Simulation summary

crystal, symmetry, theory, result, experimental value
Ba₂MgTeO₆, "Fm-3m, no. 225", DFT-r2SCAN, ρ 6.44 g/cc; E_compound − E_competing phases -77 meV atom⁻¹; energy of cohesion 5.03 eV/atom, -
Ca₂PdAu, "Fm-3m, no. 225", DFT-r2SCAN, ρ 7.06 g/cc; E_compound − E_competing phases 37 meV atom⁻¹; energy of cohesion 3.67 eV/atom; DOS at EF 0.51 per eV per atom, -
Pt₈In₂Po, "P4/mmm, no. 123", DFT-r2SCAN, ρ 17.09 g/cc; E_compound − E_competing phases 59 meV atom⁻¹; energy of cohesion 5.07 eV/atom; DOS at EF 0.50 per eV per atom, -
GeO(SO4), C2/c, DFT-r2SCAN, ρ 3.95 g/cc; energy of cohesion 4.46 eV/atom, -
spinel AgIn₅S₈, -, DFT-r2SCAN, ρ 4.84 g/cc; E_compound − E_competing phases -12 meV atom⁻¹; energy of cohesion 3.46 eV/atom, "AgIn5S8 (spinel, Fd-3m): density 4.85 g/cm³ (experimental, not X-ray)"
TiNb₅B₆S₆, "P31m, no. 157", DFT-r2SCAN, ρ 4.90 g/cc; energy of cohesion 6.16 eV/atom; DOS at EF 0.21 per eV per atom, -
BeZnAl₆As₈, "P3m1, no. 156", DFT-r2SCAN, ρ 3.93 g/cc; E_compound − E_competing phases 90 meV atom⁻¹; energy of cohesion 3.55 eV/atom; DOS at EF 0.32 per eV per atom, -
Tl₃VSe₄, "I-43m, no. 217", r2SCAN+rVV10, ρ 7.05 g/cc; E_compound − E_competing phases -48 meV atom⁻¹; energy of cohesion 3.48 eV/atom, -
CdAl₂Te₄, "I-42m, no. 121", DFT-r2SCAN, ρ 4.90 g/cc; E_compound − E_competing phases 18 meV atom⁻¹; energy of cohesion 3.04 eV/atom, "CdAl2Te4 (defect chalcopyrite, I-4): density 5.1 g/cm³ (structure uncertain)"
AcRuSi₃, "I4mm, no. 107", DFT-r2SCAN, ρ 7.19 g/cc; energy of cohesion 5.41 eV/atom; DOS at EF 0.378 per eV per atom, -
Ho₃Ir₃Ga₈, "Immm, no. 71", DFT-r2SCAN, ρ 10.91 g/cc; E_compound − E_competing phases 60 meV atom⁻¹; DOS at EF 0.43 per eV per atom, -
LiBaHTe, "P3m1, no. 156", r2SCAN+rVV10, ρ 4.83 g/cc; E_compound − E_competing phases -1 meV atom⁻¹; energy of cohesion 3.47 eV/atom, -
NdMg₂Ni, "Cmcm, no. 63", DFT-r2SCAN, ρ 4.65 g/cc; E_compound − E_competing phases 106 meV atom⁻¹; DOS at EF 0.61 per eV per atom, -
CuPO₄, "C2/c, no. 15", r2SCAN+rVV10, ρ 3.66 g/cc; E_compound − E_competing phases 81 meV atom⁻¹; energy of cohesion 4.80 eV/atom, -
cubic perovskite LiBaH₃, -, r2SCAN+rVV10, ρ 3.88 g/cc; E_compound − E_competing phases -65 meV atom⁻¹; energy of cohesion 2.82 eV/atom, "density 3.756 g/cm³ (perovskite, X-ray powder diffraction)"
Rb2CdCl4, I4/mmm, r2SCAN+rVV10, ρ 3.28 g/cc; E_compound − E_competing phases 16 meV atom⁻¹; energy of cohesion 3.13 eV/atom, -
LiMgPd, Cmmm, DFT-r2SCAN, ρ 4.81 g/cc; E_compound − E_competing phases 9 meV atom⁻¹; energy of cohesion 2.94 eV/atom; DOS at EF 0.30 per eV per atom, -
α-Po, -, r2SCAN+rVV10, ρ 9.52 g/cc; E_compound − E_competing phases 24 meV atom⁻¹; energy of cohesion 2.44 eV/atom; DOS at EF 0.56 per eV per atom, "density 9320 kg/m³, or 9.32 g/cm³ (α-Po, 298 K), cohesive energy 34.5 kcal/mol (298 K)"
La₂Pd₂In, "P4/mbm, no. 127", DFT-r2SCAN, ρ 8.09 g/cc; E_compound − E_competing phases -27 meV atom⁻¹; energy of cohesion 4.59 eV/atom; DOS at EF 0.62 per eV per atom, -
Eu₂YO₄Br, "R-3m, no. 166", DFT-r2SCAN, ρ 6.49 g/cc; E_compound − E_competing phases 83 meV atom⁻¹; energy of cohesion 5.76 eV/atom, -
LaRhBi, "Pnma, no. 62", r2SCAN+rVV10, ρ 10.25 g/cc; E_compound − E_competing phases 9 meV atom⁻¹; energy of cohesion 5.07 eV/atom; DOS at EF 0.87 per eV per atom, -
Pt₄SiP₇, "R3, no. 146", DFT-r2SCAN, ρ 8.97 g/cc; E_compound − E_competing phases 43 meV atom⁻¹; energy of cohesion 4.97 eV/atom; DOS at EF 0.27 per eV per atom, -
Cu₃PS₄, "P-43m, no. 215", r2SCAN+rVV10, ρ 4.28 g/cc; E_compound − E_competing phases 40 meV atom⁻¹; energy of cohesion 3.87 eV/atom, -
LaThMg₄, "F-43m, no. 216", DFT-r2SCAN, ρ 4.78 g/cc; E_compound − E_competing phases 54 meV atom⁻¹; energy of cohesion 2.84 eV/atom; DOS at EF 1.06 per eV per atom, -